crystal & space group & case & method & VBM depth below vacuum [eV] \\
\hline
CuNOF$_{4}$ & Cc, No. 9 & (010)-oriented surface & r²SCAN+U & 9.03 \\